[r2SCAN+rVV10] free-standing (010) slab of monoclinic (P21/c) Hf0.5Zr0.5O2 with 6 cation layers, alternating Hf/Zr layers, 1 × (3 O → 2 N) substitution per face per 27 Å² cell (remark: not checked against measurements): polar displacement of the cations relative to the anions in the film's middle (in-plane magnitude) = 0.026 Å, polar displacement of the cations relative to the anions in the film's middle (out-of-plane magnitude) = 0.003 Å